Simulation summary

Compound  System  Functional  Scissile Rh–F bond distance [Å]  Bond order (Mayer) of the Rh–F bond broken on going from reactants to products  Scissile Zn–C bond distance [Å]  Bond order (Mayer) of the Zn–C bond broken on going from reactants to products  Rh–C distance (bond formed in the reaction) [Å]  Mayer bond order of the Rh–C bond formed in the reaction
prereaction complex for the ligand exchange RhF6(g) + Zn(C2H5)2(g) → Rh(C2H5)F5(g) + Zn(C2H5)F(g)  quartet  ωB97X-D3(BJ)  2.11  0.32  2.31  0.43  4.44  0.00